{"compound": "LuLiK₂Sb₂", "space_group": "Ibam, No. 72", "method": "r²SCAN+rVV10 shifted to the HSE06 gap", "calculated onset above band gap [eV]": 0.59, "onset of direct absorption at 10 per μm [eV]": 2.48, "direct absorption at 589 nm [per μm]": 0.46, "efficiency of an ideal solar cell 0.5 μm thick by direct absorption [%]": 17.2}
{"compound": "tetragonal yttrium dicarbide", "method": "r2SCAN", "colour CIELAB (L*)": 97, "colour CIELAB (a*)": -3, "colour CIELAB (b*)": 11, "colour CIELAB (C*)": 12}